Formula  Symmetry  Case  Method  Remark  Result
gaseous SbO(OH)2⁺  -  rearranged, cation of: dihydroxooxoantimony  ωB97M-V//ωB97X-D3(BJ)  -  ground-state spin multiplicity 1
transition state in the aqueous cleavage of the Sn-O bond of Sn(OH)3-OIn(OH)2(H2O) (a cluster model of an oxide of In, Ga, Zn or Sn, such as IGZO or ITO) by OH⁻  -  3 further explicit waters, etchant at 1 mol/L, hydrolysis; at this point: Sn-O breaks  ωB97M-V/SMD//B3LYP-D4  -  Sn-O Wiberg bond order (bond to the leaving group) 0.05; intrinsic atomic orbital charge on the central Sn 1.93 e; intrinsic atomic orbital charge on the leaving O -1.00 e
polar orthorhombic (Pca21) ZrO2 with Ti on 6.25% of the cation sites  -  (001) film at +1% biaxial strain, one quasi-random Zr30Ti2O64 cell  r2SCAN+rVV10  -  mean Born effective charge of Ti 5.33 e; mean Born effective charge of Zr 5.39 e; mean Born effective charge of O -2.69 e
gas-phase reaction Sr(NMe2)2 → SrH(NMe2) + MeN=CH2  -  -  PBE0-D3(BJ)  not checked against measurements  reaction enthalpy at 298 K 171.6 kJ/mol; reaction entropy at 298 K and 1 bar 171 J/(mol K)
InCl3 adsorbed on Ir(111)-(2×2)-O with 0.25 ML O in fcc hollows  -  molecular adsorption, coverage 0.98 nm⁻²  rev-vdW-DF2  partly dissociated, with a bond stretched by over 18%  shortest bond from adsorbate In to surface Ir 2.69 Å
amorphous In-Ga-Zn-O (In:Ga:Zn = 5:1:3)  -  O atom (bonded to 4 Zn; 3.95 Å from the defect) at interstitial H (charge -1; as H on metal; nearest metals In at 1.8 Å, Zn at 1.9 Å, In at 2.7 Å, Zn at 2.8 Å and Zn at 3.6 Å)  LAK on r2SCAN geometries  such values missed their lab check; a learned potential made the glass; usually not the lowest form at this charge  quadrupole coupling C_Q of ¹⁷O 3.08 MHz
WC (tungsten carbide)  P-6m2  free-standing 2.98 nm thick (0001) film, 21 atomic planes thick, tungsten outermost on each side  DFT-r2SCAN  this method missed its lab check on elements' work functions  work function 5.13 eV
organosilicate glass (SiCOH) with CH3/Si = 2/3 (Si27C18O45H54 model)  -  one NO molecule, lowest-energy solute site in one amorphous cell, centred 2.71 Å from the nearest atom of the solute-free host, minimum solute–host separation r(O–H) = 2.61 Å  rev-vdW-DF2 on r2SCAN+rVV10 geometries  not checked against measurements; the glass is a bond-switching model; the search can miss sites where the gas takes an electron or reacts  solution energy (from the free gas, negative if bound) -0.26 eV
clean Cu(111)  -  reaction Hf(NMe2)4 → C8H23HfN4* + H* (by C-H scission; Hf(NMe2)4 = tetrakis(dimethylamido)hafnium) at a full inhibitor layer of 1,3-dimethylimidazol-2-ylidene (bound by IMe → C5H7N2* + ½ H2; 3.4 per nm²), A = 1.48 nm² per cell  r2SCAN+rVV10  not checked against measurements; its electronic state is in doubt; the inhibitors move aside, over an unknown barrier  transition-state energy (relative to the separated reactants) 1.04 eV; activation barrier (from the adsorbed state) 1.81 eV
transition state of the gas-phase silylation Ni(acac)2 + Si2H6 → Ni(SiH3)(acac) + SiH3OC(CH3)(CHC(CH3)(O))  -  triplet path; acac: acetylacetonate  ωB97X-D3(BJ)  -  Si-O distance (forming bond) 1.83 Å; Si-O Mayer bond order (forming bond) 0.61
CuAl2  I4/mcm  C-O pair (interstitial C and interstitial O), θ phase structure, 96-site supercell, 2.75 Å apart, sharing 2 host neighbours, C beside 4 Al, O beside 4 Al  PBEsol on rescaled r2SCAN geometries  not checked against measurements; may not be converged with the k-mesh  binding energy (positive if they attract) -0.019 eV
amorphous In-Ga-Zn-O (In:Ga:Zn = 10:1:1)  -  Ga atom (bonded to 4 O; to 5 O without the defect; 2.26 Å from the defect) at an O vacancy (charge +2; the missing O was bonded to 2 In and 1 Ga; nearest metals In at 2.0 Å, In at 2.2 Å, Ga at 2.3 Å, In at 3.6 Å and Zn at 3.8 Å)  HSE06 on r2SCAN geometries  such values missed their lab check; a learned potential made the glass; includes a lasting rearrangement of the glass  quadrupole coupling C_Q of ⁷¹Ga -13.6 MHz
TaP (tantalum phosphide)  I41md  free-standing 0.92 nm diameter [110] nanowire, 20 atoms per unit cell, composition Ta10P10  DFT-r2SCAN  this method missed its lab check on elements' work functions  work function 4.27 eV
H2O adsorbed on hydroxylated bixbyite Y2O3(111), with 3.1 bridging OH per nm²  -  coverage 0.52 per nm², intact  r2SCAN+rVV10  at best metastable, as a reacted form is lower in r2SCAN+rVV10; a bond of the surface opens  deformation energy of the surface 0.26 eV; deformation energy of the adsorbate 0.10 eV; interaction energy of the deformed adsorbate and surface -1.43 eV; nonlocal dispersion term of the adsorption energy -0.10 eV; zero-point energy change on adsorption 0.09 eV; highest harmonic wavenumber of the adsorbate 3794 cm-1
the gas-phase dissociation Zn(MeCp)2 → Zn(MeCp) + MeCp  -  -  B2GP-PLYP-D3(BJ)//ωB97X-D3(BJ)  not checked against measurements  bond dissociation energy at 0 K 2.57 eV
reaction Mo(N(CH3)2)4(g) + Si2H6(g) → MoSi2(s) + 4 HN(CH3)2(g) + H2(g)  -  -  r2SCAN+rVV10//rev-vdW-DF2  this method missed its lab check, putting depositions too far uphill  electronic reaction energy -3.75 eV; reaction free energy with each gas at 1 bar (200 °C) -5.31 eV; reaction free energy with each gas at 1 bar (300 °C) -5.69 eV; reaction free energy with each gas at 1 bar (400 °C) -6.06 eV